* triclinic C₈H₆N₂O₂Se₄ [P1̄, no. 2], -0.8% (100) biaxial strain: HSE06+D3(BJ) calculated band gap 1.32 eV